First-principles data

HSE06 hybrid DFT predicts that the (010) surface plane of monoclinic Hf<sub>3</sub>Ni<sub>2</sub>Si<sub>4</sub> in C2/m, No. 12 (7.8 Å thick film) has a calculated band gap of 0.00 eV. HSE06 hybrid DFT gives hexagonal Ti<sub>5</sub>Ge<sub>3</sub>N in P6<sub>3</sub>/mcm, No. 193 a density of states within about 0.4 eV of the Fermi level of 0.408 states/eV per atom. SCAN gives hexagonal ScRh<sub>6</sub>As<sub>4</sub> in P-6m2, No. 187 a density of states within about 0.4 eV of the Fermi level of 0.505 states/eV per atom. r2SCAN meta-GGA gives the Cd<sub>In</sub> defect in monoclinic ordered YSc<sub>0.5</sub>In<sub>0.5</sub>N<sub>2</sub> in C2/m, No. 12 (1 of 4 replaced) a lattice constant a of 22.04 Å, a lattice constant b of 3.372 Å, a lattice constant c of 5.798 Å, a mean distance from the doped site to its 6 nearest neighbours of 2.472 Å and a change in volume per atom of 0.461 %.